DFT results

revTPSS gives Li$_4$OBr$_2$ (space group I4/mmm) (ε$_{biax}$ = +2% in the (110) plane, all other strains zero) a calculated smallest direct gap of 4.958 eV.

HSE06 predicts that Mg2Ge5ZnO8 (space group P4mm) (at 2 GPa) has an onset of strong absorption (10 per μm) of 3.775 eV, a reflectance at 589 nm of 17.41 %, a refractive index at 589 nm of 2.432, an extinction coefficient at 589 nm of 0.000, a refractive index at 193 nm of 2.135 and an extinction coefficient at 193 nm of 1.496.

GGA-PBEsol gives Sb6WO12 (space group R-3) a volume of 15.2 Å³/atom.

PET-OMat-S (machine-learned potential) predicts that In$_2$SnGeS$_4$ (space group P2/m) has a bulk modulus of 57 GPa.

r²SCAN gives ScNi$_3$Ga$_2$ (space group P6$_3$/mmc) a density of states within about 0.4 eV of the Fermi level of 0.465 states/eV per atom.

r²SCAN predicts that Zr$_5$Tl (space group Cmmm) has an energy of formation of -0.09 eV/atom.

SOGGA predicts that HgMgSeTe (space group P3m1) has an energy of formation of -0.50 eV/atom.

r²SCAN predicts that Nb$_2$Cu$_3$Ir (space group P6$_3$/mmc) (remark: doubtful: it includes the strain energy of another functional's geometry) has an energy of formation of -0.09 eV/atom.

SCAN+rVV10 gives NaBe$_4$P$_3$ (space group R$\bar{3}$m) a volume of 14.2 Å³/atom.

WC gives MnFe$_2$Pt$_2$Pd$_5$ (space group P4mm) a net moment of 1.15 μB/atom.

PBEsol+DMFT predicts that Li$_2$NiPbO$_4$ (space group P2/m) has a largest lasting moment of a d shell in the paramagnet of 1.885 μB and a largest instantaneous moment of a d shell of 1.918 μB.

HSE06 predicts that Ca$_2$Rh$_3$Pt (space group R$\bar{3}$m) (P = 5 GPa) has a density of states within about 0.2 eV of the Fermi level of 0.367 states/eV per atom.

HISS gives Ta$_2$TiMoSi$_4$ (space group Pmm2) (-1% [010] uniaxial strain) a volume of 15.0 Å³/atom.

mTASK gives Au$_3$Al (space group Immm) a reflectance at 589 nm of 69.22 %, a refractive index at 589 nm of 1.976, an extinction coefficient at 589 nm of 4.102, a refractive index at 193 nm of 1.477 and an extinction coefficient at 193 nm of 1.506.

N12 gives In$_2$Al$_2$PSb$_3$ (space group P$\bar{4}$m2) a lowest optical phonon at the zone centre (negative if imaginary) of 45.65 cm⁻¹.

r²SCAN gives Rh$_3$ReAs$_4$ (space group Pm) (under biaxial strain of +1% in the (001) plane) a longest distance from Rh to its first shell of neighbours of 3.061 Å and a strain normal to the (001) plane of -1.088 %.

GGA-PBEsol gives ordered Ca$_{0.8}$Sr$_{0.2}$Te (space group R$\bar{3}$m) an energy of formation of -1.67 eV/atom.

r²SCAN gives paramontroseite VO$_2$ (ε$_{biax}$ = -2.4% in the (010) plane, all other strains zero) a net moment of 0.33 μB/atom.

v2-sregTM predicts that Mn5Ir4 (space group I4/mmm) (remark: not the ground state; doubtful) has a net moment of 0.87 μB/atom.

HSE06 gives Cu2Sb-type MnAlGe (space group P4/nmm) a density of states within about 0.2 eV of the Fermi level of 0.330 states/eV per atom, a spin polarisation near the Fermi level of -32.92 % and a largest spin moment on one atom of 3.368 μB. Experiment gives it an ordered moment of 1.7 μB (Cu2Sb type, for Mn, M(I) site).

GGA-PBEsol predicts that YbPt$_5$ (space group Cm) (under biaxial strain of +2% in the (001) plane) has a lattice constant a of 9.213 Å, a lattice constant b of 5.357 Å, a lattice constant c of 5.183 Å, a density of 18.44 g/cm³, a mean distance to the nearest neighbour of 2.704 Å and a shortest distance from Pt to its first shell of neighbours of 2.595 Å.

GGA-PBEsol gives FeMnPtPd$_2$Ni$_3$ (space group Pm) (P = 4.5 GPa) a lattice constant a of 4.516 Å, a lattice constant b of 2.644 Å, a lattice constant c of 8.496 Å, a density of 11.59 g/cm³, a mean distance to the nearest neighbour of 2.526 Å and a shortest distance from Fe to its first shell of neighbours of 2.548 Å.

GGA-PBEsol predicts that Na$_2$SrCdSb$_2$ (space group P$\bar{4}$m2) has a volume of 31.5 Å³/atom.

GGA-PBEsol predicts that NaSbSe2 (space group R-3m) (remark: doubtful) has a hole mass (harmonic mean over directions) of 0.599 m_e.